{"compound": "TaSiC₂", "space_group": "P3m1, no. 156", "method": "PET-MAD-S 1.6 (machine-learned potential)", "shear modulus (Hill average) [GPa]": 112.0, "Young's modulus (Hill average) [GPa]": 285.1, "elastic constant C11 [GPa]": 368.4, "elastic constant C12 [GPa]": 90.49, "elastic constant C13 [GPa]": 137.9, "elastic constant C33 [GPa]": 422.1}